When Ba₃Sc₄O₉ (R-3) is calculated with DFT-PBE, the volumetric mass density is 5.20 g/cm3, the ΔE vs. competing phases is -9 meV per atom and the cohesive energy Ec is 6.36 eV per atom. When BaCuSi₂O₆ (P4/mmm) is calculated with DFT-r2SCAN, the volumetric mass density is 4.13 g/cm3, the ΔE vs. competing phases is 23 meV per atom and the cohesive energy Ec is 5.90 eV per atom. We ran DFT-r2SCAN on CuP₂O₆ (I-42d) and found that its volumetric mass density is 3.01 g/cm3, its ΔE vs. competing phases is 28 meV per atom and its cohesive energy Ec is 5.02 eV per atom. We ran DFT-r2SCAN on CaYNiSi₂ (C2/m) and found that its volumetric mass density is 4.12 g/cm3, its ΔE vs. competing phases is 89 meV per atom, its cohesive energy Ec is 4.73 eV per atom and its N(EF) is 0.46 per eV per atom. When Ti3Nb4Mo2Se (Cmcm) is calculated with DFT-r2SCAN, the volumetric mass density is 7.70 g/cm3, the ΔE vs. competing phases is 18 meV per atom, the cohesive energy Ec is 5.66 eV per atom and the N(EF) is 0.85 per eV per atom. We ran r²SCAN+rVV10 on Zr₄SiTe₂Cl₂ (I4/mmm) and found that its volumetric mass density is 5.44 g/cm3, its cohesive energy Ec is 5.26 eV per atom and its N(EF) is 0.621 per eV per atom. We ran DFT-PBE on K₂NaAlP₂ (Ibam) and found that its volumetric mass density is 2.04 g/cm3, its ΔE vs. competing phases is -53 meV per atom and its cohesive energy Ec is 2.77 eV per atom. As measured, K2NaAlP2 (phase not stated) has a density of 2.1 g/cm³ (orthorhombic, X-ray density). When LuO(OH) (P-42₁m) is calculated with r²SCAN+D4, the volumetric mass density is 8.82 g/cm3. We ran DFT-r2SCAN on La2Mn2AlGe3 (I-4m2) and found that its volumetric mass density is 6.19 g/cm3, its ΔE vs. competing phases is 23 meV per atom, its cohesive energy Ec is 4.38 eV per atom and its N(EF) is 0.30 per eV per atom. When stannite Cu₂ZnSiSe₄ is calculated with r²SCAN+rVV10, the volumetric mass density is 5.34 g/cm3, the ΔE vs. competing phases is 6 meV per atom and the cohesive energy Ec is 3.67 eV per atom. Experimentally, Cu2ZnSiSe4 (orthorhombic wurtz-stannite, Pmn21) has a density of 5.22 g/cm³ (observed). When Ra₃MoO₆ (C2/m) is calculated with DFT-r2SCAN, the volumetric mass density is 8.03 g/cm3, the ΔE vs. competing phases is 6 meV per atom and the cohesive energy Ec is 5.37 eV per atom. We ran r²SCAN+rVV10 on Ba₂Mn₃As₃F (P4/mmm) and found that its volumetric mass density is 5.65 g/cm3, its ΔE vs. competing phases is 10 meV per atom and its cohesive energy Ec is 4.31 eV per atom. When NaRhAs (Cmcm) is calculated with DFT-r2SCAN, the volumetric mass density is 5.92 g/cm3, the ΔE vs. competing phases is 109 meV per atom, the cohesive energy Ec is 3.61 eV per atom and the N(EF) is 0.50 per eV per atom. When AlOBr (P2₁/c) is calculated with r²SCAN+D4, the volumetric mass density is 3.20 g/cm3. We ran DFT-r2SCAN on Rb3Na2Y5O10 (P-1) and found that its volumetric mass density is 4.66 g/cm3 and its cohesive energy Ec is 5.61 eV per atom. When Ba2CoRuO6 (P63mc) is calculated with DFT-r2SCAN, the volumetric mass density is 6.71 g/cm3, the ΔE vs. competing phases is 8 meV per atom and the cohesive energy Ec is 5.29 eV per atom. We ran DFT-r2SCAN on Ag2TeI6 (P-31m) and found that its volumetric mass density is 5.63 g/cm3 and its cohesive energy Ec is 1.90 eV per atom. We ran DFT-r2SCAN on shandite-type Pd₃Tl₂S₂ and found that its volumetric mass density is 9.30 g/cm3, its ΔE vs. competing phases is -20 meV per atom, its cohesive energy Ec is 3.62 eV per atom and its N(EF) is 0.49 per eV per atom. When NaEuTiO₄ (Cmcm) is calculated with DFT-r2SCAN, the volumetric mass density is 4.69 g/cm3, the ΔE vs. competing phases is 69 meV per atom and the cohesive energy Ec is 5.72 eV per atom. We ran DFT-PBE on TiVAlB₆ (R3m) and found that its volumetric mass density is 4.27 g/cm3, its ΔE vs. competing phases is 0 meV per atom, its cohesive energy Ec is 6.35 eV per atom and its N(EF) is 0.11 per eV per atom. We ran DFT-PBE on Cs₂MoO₄ (P-3m1) and found that its volumetric mass density is 3.98 g/cm3, its ΔE vs. competing phases is 13 meV per atom and its cohesive energy Ec is 5.03 eV per atom. Experimentally, Cs2MoO4 (orthorhombic, Pnma) has a density of 4.36 g/cm³ (ceramic, 298 K, theoretical density from X-ray lattice parameters, powder XRD). We ran r²SCAN+D4 on (PCl₃)(BrCl) (P1) and found that its volumetric mass density is 2.19 g/cm3 and its ΔE vs. competing phases is 144 meV per atom. When KNb4O5F (P4/mmm) is calculated with DFT-r2SCAN, the volumetric mass density is 5.83 g/cm3, the ΔE vs. competing phases is -25 meV per atom, the cohesive energy Ec is 6.33 eV per atom and the N(EF) is 0.18 per eV per atom. We ran DFT-r2SCAN on Be₆B₂O₉ (P2₁) and found that its volumetric mass density is 3.10 g/cm3 and its cohesive energy Ec is 6.40 eV per atom.